Simulation summary

When Co on Zr's site in monoclinic ZrO2 [P21/c] (charge +1, spin 2, about C1 symmetry, nucleus: Co with 6 O at 1.73 to 2.19 Å, part of the defect and with the most spin) is calculated with r2SCAN on HSE06 geometries (remark: transition-metal guests' couplings missed their lab check; a lower, rearranged state exists; the ground state is unsure; the orbital term is left out, and may be large; in a test radical the isotropic part was over 25% off the all-electron value), the ⁵⁹Co Fermi contact coupling constant is -62.3 MHz and the anisotropic ⁵⁹Co hyperfine parameter b (A∥ = a + 2b) is 21.2 MHz.